Q: What does LDA give for a neutral Ga vacancy (site 4 of 4) in Ga2BP3 [P3m1] (48-atom cell) (remark: doubtful: the moment doesn't fit the electron count, so bands are partly filled on this k-mesh)?
A: The net spin moment of the cell is 0.856 μB and the largest spin moment on one atom is 0.194 μB.

Q: What does PBEsol give for zirconium replacing scandium (ZrSc) in Sc$_{4}$TiN$_{4}$ [I4/m] (1-in-16 replacement)?
A: The substitution energy is 0.2 eV.

Task: estimate the LDA result for Li$_{2}$HfBr$_{6}$ [P$\bar{3}$1m] (remark: doubtful).
Answer: mean electron mass 2.27 electron masses

Q: What does HSE06 give for a neutral oxygen monovacancy (VO) (site 3 of 3) in UCd$_{2}$O$_{5}$ [C2/c] (32-atom host supercell)?
A: The theoretical widest gap near the Fermi level is 2.350 eV and the theoretical gap between filled and empty levels is 2.350 eV.

Q: What does optB88-vdW give for neutral lithium at an interstitial site (Li$_{\mathrm{i}}$) in In$_{6}$GaAs$_{7}$ [I$\bar{4}$m2] (28-atom host supercell, chemical potentials taken from the elemental phases) (remark: doubtful: it includes the strain energy of another functional's geometry)?
A: The defect formation energy is 0.0 eV.

Task: estimate the MACE-MPA-0 (machine-learned potential) result for LaBiO3 [Pnma].
Answer: energy of formation -2.5 eV per atom

Q: What does PBEsol give for a neutral oxygen monovacancy (VO) in Y$_{4}$In$_{2}$O [I4/mmm] (35-atom host supercell)?
A: The density of states within about 0.4 eV of the Fermi level is 0.619 states/eV per atom.

Q: What does LDA give for GeSiCSn [Cm]?
A: The density of states within about 0.4 eV of the Fermi level is 0.064 states/eV per atom.

Q: What does PBEsol give for mercury polonide [P3$_{1}$21] (remark: without LO-TO splitting)?
A: The top optical phonon is 139 cm⁻¹.

Task: estimate the rVV10 result for the (110) face of TaRu$_{3}$Al$_{2}$ [P4/mmm] (4.3-Å-thick slab).
Answer: work function 4.8 eV

Q: What does r²SCAN give for Ta$_{2}$NbVN$_{4}$ [P$\bar{6}$m2]?
A: The lattice constant a is 2.903 Å, the lattice constant c is 11.28 Å, the density is 11.34 g/cm³, the mean distance to the nearest neighbour is 2.178 Å and the shortest distance between two atoms is 2.126 Å.

Q: What does PBEsol give for Ni4Cu [I4/m]?
A: The theoretical band gap is 0.0 eV.

Task: estimate the optB88-vdW result for the (010) face of CsSnFBr$_{2}$ [P2$_{1}$/m] (8.7-Å-thick slab) (remark: doubtful: it includes the strain energy of another functional's geometry).
Answer: surface energy 0.4 J/m²

Task: estimate the HSE06 result for a neutral strontium monovacancy (VSr) (site 1 of 2) in strontium orthogermanate [P2$_{1}$/m] (28-atom host supercell).
Answer: theoretical widest gap near the Fermi level 3.195 eV, theoretical gap between filled and empty levels 1.495 eV, net spin moment of the cell 2 μB and largest spin moment on one atom 0.572 μB

Task: estimate the r²SCAN result for neutral helium at an interstitial site (He$_{\mathrm{i}}$) in PtAl$_{8}$ [I4/mmm] (Al-rich limit, 27-atom supercell).
Answer: defect formation energy 4.0 eV

Task: estimate the HSE06 result for the (010) face of MgAg$_{5}$Ga$_{6}$ [C2/m] (8.8-Å-thick slab) (remark: doubtful: it includes the strain energy of another functional's geometry).
Answer: surface energy 0.7 J/m²

Q: What does rev-vdW-DF2 give for a germanium dopant on a silicon site in Fe$_2$UCSi [Cmcm, no. 63] (25% Ge)?
A: The density of states within about 0.4 eV of the Fermi level is 1.334 states/eV per atom, the spin polarisation near the Fermi level is 17.78 %, the net spin moment of the cell is 3.172 μB and the largest spin moment on one atom is 0.869 μB.

Q: What does r²SCAN give for SnGe6Si [I-4]?
A: The median energy of the optical transitions is 3.193 eV.

Task: estimate the PBEsol result for the (10$\bar{1}$0) face of Y$_{3}$PtAl$_{3}$Ge$_{2}$ [P$\bar{6}$2m] (12.0-Å-thick slab).
Answer: theoretical band gap 0.0 eV

Task: estimate the PBEsol result for CoCuAl [P21/m].
Answer: density of states within about 0.4 eV of the Fermi level 0.791 states/eV per atom, spin polarisation near the Fermi level -52.75 % and largest spin moment on one atom 1.332 μB

Q: What does PBEsol0 give for radium replacing rubidium (RaRb) in RbCuO [I4/mmm] (1-in-12 replacement)?
A: The theoretical gap between filled and empty levels is 0.000 eV.

Task: estimate the r2SCAN+SOC result for phosphorus replacing selenium (PSe) (site 4 of 7) in NbW$_{3}$Se$_{7}$Te [P3m1] (1-in-21 replacement).
Answer: density of states within about 0.4 eV of the Fermi level 0.253 states/eV per atom

Task: estimate the r2SCAN+D3(BJ) result for ordered HfTe$_{1.75}$S$_{0.25}$ [P3m1].
Answer: volume 30 Å³ per atom

Q: What does HSE06 give for the (10$\bar{1}$0) face of MgY$_{2}$Rh$_{3}$ [P$\bar{3}$m1] (8.1-Å-thick slab)?
A: The theoretical band gap is 0.0 eV.